Simulation summary

| Compound | Symmetry | System | Functional | Remark | Result |
|---|---|---|---|---|---|
| W (wolfram) | #229 | randomly distributed substitutional F on W sites, 12.0 per 100 lattice sites | GGA-PBEsol | the lattice partly rebuilt itself on relaxing | typical d<sub>NN</sub>(F–F) 2.28 angstrom; typical interatomic distance from fluorine to the closest tungsten atom 2.13 angstrom; typical d<sub>NN</sub>(W–W) 2.65 angstrom |
| WC (tungsten monocarbide) | #187 | randomly distributed substitutional F on C sites, 2.9 per 100 lattice sites, or 6% of the C sites | GGA-PBEsol | - | typical d<sub>NN</sub>(F–F) 5.29 angstrom; typical interatomic distance from fluorine to the closest carbon atom 2.77 angstrom; typical interatomic distance from fluorine to the closest tungsten atom 2.21 angstrom; typical d<sub>NN</sub>(C–C) 2.84 angstrom; typical interatomic distance from carbon to the closest tungsten atom 2.16 angstrom; typical d<sub>NN</sub>(W–W) 2.80 angstrom |